DFT results

Q: What does TASK give for TlInF6 (R-3) (on the lattice of TlGaF6)?
A: The calculated min. direct gap is 4.606 eV.

Task: estimate the r2SCAN result for SnScN2 (No. 123).
Answer: density of electronic states g(E) within roughly 0.2 eV on either side of the Fermi level 0.285 states/eV per atom and mean magnitude of the group velocity on the Fermi surface 7.514 10⁵ m/s

Q: What does PBEsol give for Ir7Ni2CoFe2 (No. 35)?
A: The cell length a is 5.250 angstrom, the b is 15.65 angstrom, the c is 7.412 angstrom, the calculated density is 17.81 g/cm³ and the ⟨d_NN⟩ is 2.550 angstrom.

Q: What does MS2 give for AlTa2V3 (No. 123) (remark: doubtful: it includes the strain energy of another functional's geometry)?
A: The E_form is -0.07 eV per atom.

Task: estimate the rVV10 result for C6H18AlCl3N2 (No. 62) (-1% uniaxial strain parallel to [100]).
Answer: CBM effective mass 1.32 m_e

Task: estimate the PBEsol result for Nb3TaN4 (No. 12).
Answer: density of electronic states g(E) within roughly 0.4 eV on either side of the Fermi level 0.206 states/eV per atom and ΔE vs. Pmm2 order -0.700 meV atom⁻¹

Q: What does MS-B86bl give for PdFr2F5 (No. 123)?
A: The density of electronic states g(E) within roughly 0.2 eV on either side of the Fermi level is 0.072 states/eV per atom.

Task: estimate the HSE06 result for W5Ti (No. 12).
Answer: density of electronic states g(E) within roughly 0.2 eV on either side of the Fermi level 0.399 states/eV per atom

Task: estimate the r2SCAN result for CuCoP (No. 216) (in the CoCuAs lattice).
Answer: θ_D from the mean sound velocity 426.3 K

Task: estimate the PBEsol+D3(BJ) result for Cd2BeMgTe4 (No. 156).
Answer: hole effective mass (harmonic mean over directions) 0.287 m_e

Task: estimate the MEAM (force field) result for Ni5Mn4 (No. 139) ((001) in-plane biaxial strain of +1.5%) (remark: not the ground state).
Answer: energy difference ΔE with respect to the unstrained lattice 2.924 meV atom⁻¹ and ⟨σ_∥⟩ (tension positive) 2.619 GPa

Task: estimate the M08-SO result for lead titanate (PbTiO3) (No. 167).
Answer: median of the optical transition energies 10.31 eV

Q: What does LDA give for carbon dioxide (CO2) (No. 60) (remark: doubtful: it includes the strain energy of another functional's geometry)?
A: The E_form is -1.40 eV per atom.

Task: estimate the SevenNet-0 (machine-learned potential) result for Sn8Ni7Cu (No. 164).
Answer: Voigt–Reuss–Hill shear modulus 25.36 GPa, Hill-averaged Young's modulus 70.32 GPa, C11 126.2 GPa, C12 95.66 GPa, C13 82.35 GPa and C33 157.0 GPa

Q: What does PET-OMat-S (machine-learned potential) give for Al2CoNi2FeMn2 (No. 115)?
A: The bulk modulus B is 177 GPa.

Task: estimate the HSE06 result for InCr4Te8 (No. 216) (FM configuration).
Answer: maximum site-projected spin moment 3.264 μ_B

Q: What does PBEsol give for Cd2HgZn2Te5 (I-4m2)?
A: The CBM effective mass is 0.04 m_e.

Task: estimate the HSE06 result for Sb4N6O (Pnnm).
Answer: E_form 0.73 eV per atom

Q: What does PBEsol give for PdIn2F5 (P4/mmm)?
A: The density of electronic states g(E) within roughly 0.2 eV on either side of the Fermi level is 0.067 states/eV per atom.

Task: estimate the r2SCAN result for Al3Co8Fe4Si (No. 221).
Answer: V/N 11.2 Å^3/atom

Task: estimate the PBEsol result for SnNaScS4 (No. 74).
Answer: θ_D from the mean sound velocity 251.8 K

Q: What does PBEsol give for FrRbK2Cl4 (P2/m)?
A: The V/N is 34.8 Å^3/atom.

Task: estimate the optPBE-vdW result for barium zirconate (BaZrO3) (No. 140) ([100]–[001] shear strain: +4.5%).
Answer: strong-absorption edge at α = 10 × 10⁴ cm⁻¹ 4.007 eV, reflectance at 589 nm 15.44 %, index of refraction n for 589 nm light 2.294, imaginary refractive index (589 nm) 0.000, index of refraction n for 193 nm light 1.799 and imaginary refractive index (193 nm) 1.435

Task: estimate the rev-vdW-DF2 result for WMoTe4 (Amm2).
Answer: E_form -0.14 eV per atom